[PBEsol on HSE06 geometries] 3C-SiC (space group F-43m), Ir on Si's site, 3C polytype, charge 0, spin 1/2, about Cs symmetry, nucleus: C with 4 Si at 1.88 to 1.89 Å, 4.77 Å from the atom with the most spin, mean of 2 alike, the 3rd highest in isotropic coupling's size of 4 such (remark: probably depends on the cell's size): isotropic ¹³C hyperfine coupling constant = 11.5 MHz, ¹³C anisotropic hyperfine parameter b (A∥ = a + 2b) = 0.47 MHz, atomic spin population (Voronoi partitioning) = 0.007 electrons